Calculations on vanadium replacing tantalum in TaNb₃W₃Mo in R3m (substitution level 1/4) with MACE-MPA-0 (machine-learned potential) yield a substitution energy of 0.1 eV. With AM05, we obtain for indium replacing magnesium (site 1 of 2) in Mg₂PbMnO₆ in R3 (substitution level 1/8) a largest spin moment on one atom of 2.575 μB. With rev-vdW-DF2, we obtain for Te substituting for Se (next to 3 Cd and 1 Mg) in MgCd6ZnSe8 in P-42m (1 in 16) a theoretical widest gap near the Fermi level of 0.676 eV and a theoretical gap between filled and empty levels of 0.676 eV. With hybrid DFT (HSE06), we obtain for selenium replacing boron (5-fold site) in magnesium tetraboride (MgB₄) in Pnma (substitution level 1/32) a theoretical widest gap near the Fermi level of 0.719 eV and a theoretical gap between filled and empty levels of 0.000 eV. Calculations on SnC₂N₄ in Pn-3m with B3PW91 yield an onset of strong absorption (10 per μm) of 6.644 eV, a reflectance at 589 nm of 3.738 %, a refractive index at 589 nm of 1.479, an extinction coefficient at 589 nm of 0.000, a refractive index at 193 nm of 2.014 and an extinction coefficient at 193 nm of 0.047. With DFT-PBEsol, we obtain for sulfur replacing nitrogen in Yb₂CN₂O₂ in P-3m1 (substitution level 1/8) a density of states within about 0.4 eV of the Fermi level of 3.537 states/eV per atom. With HSE12s, we obtain for a (110) slab of Fe₂CoPd₃ in P4/mmm (7.5 Å thick film) a density of states within about 0.2 eV of the Fermi level of 0.247 states/eV per atom, a spin polarisation near the Fermi level of -30.83 % and a largest spin moment on one atom of 3.660 μB. With DFT-PBEsol, we obtain for Ca₄IrRh₂PtSi₄ in Pm a theoretical band gap of 0.0 eV. Calculations on a neutral lithium interstitial in LiBa₃Ru₂O₉ in P-3m1 (supercell size: 30 atoms) with DFT-PBEsol yield a density of states within about 0.4 eV of the Fermi level of 0.556 states/eV per atom. With DFT-PBEsol, we obtain for a (010) slab of monocalcium aluminate (CaAl₂O₄) in P2₁/m (5.7 Å thick film) a surface energy of 1.1 J/m². Calculations on Sc₂InN₃ in Pmmm with hybrid DFT (HSE06) yield a theoretical widest gap near the Fermi level of 1.775 eV and a theoretical gap between filled and empty levels of 1.775 eV. With DFT-PBEsol, we obtain for a neutral hydrogen interstitial in Ba₆PdN in C2/m (32-atom simulation cell, with respect to the elemental phases) a formation energy of -0.7 eV. With DFT (LDA), we obtain for TaNb3Ir5 in Imm2 (remark: doubtful: the cells may differ in a second way, such as a distortion that only some of them made, so their differences needn't come from the stated change) a density of states within about 0.4 eV of the Fermi level of 0.652 states/eV per atom. Calculations on a (100) slab of Ni₃Fe in P4/nmm (6.1 Å thick film) with hybrid DFT (HSE06) yield a net magnetic moment of 1.4 μB per atom. With DFT (r2SCAN), we obtain for Ba2SnGe in Amm2 a density of states within about 0.2 eV of the Fermi level of 0.303 states/eV per atom and a mean Fermi velocity of 3.129 10⁵ m/s. Calculations on a neutral Au vacancy in HfAuCu4 in F-43m (24-atom cell) with optB86b-vdW yield a density of states within about 0.4 eV of the Fermi level of 0.457 states/eV per atom. With DFT-PBEsol, we obtain for Hf₂FeCo₄Ni₂ in C2 a density of states within about 0.4 eV of the Fermi level of 1.279 states/eV per atom, a spin polarisation near the Fermi level of -34.27 %, a largest spin moment on one atom of 1.794 μB and an energy of mixing from Hf2FeCo6 and Hf2FeNi6 in the C2/m structure of -3.408 meV/atom. Calculations on the (100) surface of Nb2WMo6 in C2/m (18.2 Å film) with hybrid DFT (HSE06) yield a theoretical band gap of 0.0 eV. With BEEF-vdW, we obtain for a (110)-oriented film of IrCu (~8 Å slab cut parallel to {110} of the tetragonal parent structure, with Ru occupying the outermost Cu sites) a density of states within about 0.2 eV of the Fermi level of 1.321 states/eV per atom. Calculations on bromine replacing fluorine (next to 1 Ga) in weberite-type MgAg₂GaF₇ (substitution level 1/28) with hybrid DFT (HSE06) yield a substitution energy of 2.2 eV. Calculations on CoCu₂Al in R3m with vdW-DF2 yield a density of states within about 0.2 eV of the Fermi level of 0.663 states/eV per atom, a mean Fermi velocity of 3.284 10⁵ m/s, a spin polarisation near the Fermi level of -38.18 % and a largest spin moment on one atom of 0.868 μB. With DFT-PBEsol, we obtain for beta-dichromium nitride a density of states within about 0.2 eV of the Fermi level of 1.004 states/eV per atom. Calculations on a (001) slab of LaPdSn₂ in Cmcm (4.6 Å thick film) with DFT (r2SCAN) yield a surface energy of 0.9 J/m². Calculations on neutral rhodium on the vanadium site in VRh₃ in P6₃/mmc (24-atom host supercell, V-rich regime) with DFT-PBEsol yield a formation energy of 2.3 eV. Calculations on Cu₂InGa₃Te₈ in F222 with DFT-PBEsol yield a theoretical band gap of 0.0 eV. With r2SCAN+SOC, we obtain for Sc₁₉NbGe₁₂ in P312 (remark: doubtful: the average over energy may be far from the value at the Fermi level itself, and can even change the other way) a density of states within about 0.4 eV of the Fermi level of 0.615 states/eV per atom. With mTASK, we obtain for a neutral sodium monovacancy in CsKNa₂Te₂ in P4mm (supercell size: 24 atoms) (remark: doubtful) a net spin moment of the cell of 1 μB. Calculations on phosphorus replacing selenium in YTlSSe in P6₃mc (substitution level 1/8) with MS1 (remark: doubtful: it includes the strain energy of another functional's geometry) yield a substitution energy of 2.5 eV. With HISS, we obtain for Ge substituting for In (next to 12 Cu, 3 In and 1 Mg) in MgCu8In3 in P3m1 (1 in 9) a density of states within about 0.4 eV of the Fermi level of 0.166 states/eV per atom. Calculations on Co₂PdSe₄ in C2/m with PET-OMat-S (machine-learned potential) yield a transverse speed of sound in a polycrystal of 2.018 km/s and an elastic Debye temperature of 257.1 K. With HSE12, we obtain for YScZnIn in F-43m a density of states within about 0.4 eV of the Fermi level of 0.461 states/eV per atom. Calculations on a (110) slab of AgIn₄ in I4/mmm (9.3 Å thick film) with WC yield a work function of 3.9 eV.